According to r²SCAN+rVV10, the reaction Ru(EtCp)2 → C14H17Ru* + H* (by C-H scission; Ru(EtCp)2 = bis(ethylcyclopentadienyl)ruthenium) at a full inhibitor layer of iodoethane (bound by EtI → C2H4* + I* + ½ H2; 2.5 per nm²) on bare Ru(0001) (1.57 nm² cell) (remark: not checked against measurements; the inhibitors move aside, over an unknown barrier) has a transition-state level, with the zero of energy at the separated reactants of 0.38 eV, a surface reaction barrier starting from the adsorbed state of 1.36 eV, a change in transition-state energy on inhibition, inhibited minus uninhibited, most favourable site on each surface of 2.67 eV and a reaction energy from the separated reactants to the adsorbed products of -0.10 eV.